Computed values

We ran PBEsol+DMFT on MnSiSn5V2 in #5 and found that its maximum dynamically screened moment of a d shell in the paramagnetic state is 2.055 μB and its maximum instantaneous local moment of a d shell is 2.751 μB.

When Fe at the Mn position (9-fold site) in Ca2Mn2O2SSe in #1 (1/8 substitution) is calculated with DD-RSH-CAM, the theoretical largest gap near EF is 3.635 eV, the theoretical energy separation between the highest filled and lowest empty states is 3.635 eV, the total magnetization of the cell is 1 μB and the maximum spin magnetic moment on a single atom is 4.270 μB.

We ran DFT (r2SCAN) on BaIrPdIn2 in P4/nmm and found that its volume is 24.1 Å^3/atom.

We ran rev-vdW-DF2 on a neutral Ta-on-Ti antisite in TiTaIr2Co4 in Pmm2 (32-atom cell, from the pure elements) (remark: doubtful: it includes the strain energy of another functional's geometry) and found that its formation energy E_f is 0.28 eV.

When a neutral N vacancy (site 1 of 4) in Zr4NbCN4 in R3m (30-atom cell, from the pure elements) is calculated with hybrid DFT (HSE06) (remark: doubtful: it includes the strain energy of another functional's geometry), the formation energy E_f is 3.12 eV.

When a neutral Al-on-As antisite (next to 1 Al and 3 In) in Al3As7In4 in #44 (supercell size: 28 atoms) is calculated with hybrid DFT (HSE06), the theoretical energy separation between the highest filled and lowest empty states is 0.000 eV.

When In3Mg4 (0001) in #176 (10.6 Å thick film) is calculated with DFT (PBEsol) (remark: doubtful), the density of states N(E) averaged over approximately EF ± 0.2 eV is 0.307 states/eV per atom.

We ran rVV10 on a neutral Pd vacancy in MnPd2O6 in P-31m (27-atom cell, from the pure elements) and found that its formation energy E_f is 3.32 eV.

When Ru5ScV4 in #123 is calculated with MACE-MPA-0 (machine-learned potential), the Voigt–Reuss–Hill shear modulus is 39.76 GPa, the Hill Young's modulus EH is 107.8 GPa, the C11 is 283.3 GPa, the C12 is 161.4 GPa, the C13 is 155.3 GPa and the C33 is 117.6 GPa.

We ran hybrid DFT (HSE06) on Pb at the In position (site 2 of 2) in GaIn2P3 in #146 (1/16 substitution) and found that its substitution energy is 2.04 eV.

We ran MS1 on CdHg2S3 (100) in #36 (18.6 Å thick film) (remark: doubtful: it includes the strain energy of another functional's geometry) and found that its surface energy per unit area is 0.12 J/m².

When the (010) surface of Fe3CoNi6 in P21/m (4.0 Å film) is calculated with MEAM (force field), the surface energy per unit area is 1.87 J/m².